hybrid DFT (HSE06) run on monoclinic ZrO2 in No. 14, (Nb_Zr–Cl_O) defect complex, q = +1, S = 1/2, 3-fold coordinated O site with a mean Zr–O distance of 2.09 Å, approximate C1 symmetry finished: integrated spin density summed over all Cl sites = 0.02 electrons, integrated spin density summed over all Nb sites = 0.74 electrons, integrated spin density summed over all O sites = 0.19 electrons, integrated spin density summed over all Zr sites = 0.04 electrons
ωB97X-D3(BJ) run on gas-phase abstraction Mo(PhEt)2 + OH → Mo(cyclo[C(CH2CH2)CHCHCHCHCH])(PhEt) + H2O, PhEt: ethylbenzene finished: q_Hirshfeld(Mo) in product 1 = 0.24 e, r_O–H (new bond in product 2) = 0.96 Å, Mayer bond order of the new O-H bond in the second product = 1.00, Hirshfeld charge on O in the second product = -0.33 e